Calculated properties

We ran r²SCAN+rVV10 on Ge9Se16F4 in I-4 and found that its bulk modulus B is 19 GPa.
We ran r²SCAN+rVV10 on RhBi3(100) surface in Im-3, #204 and found that its surface formation energy is 0.87 J/m².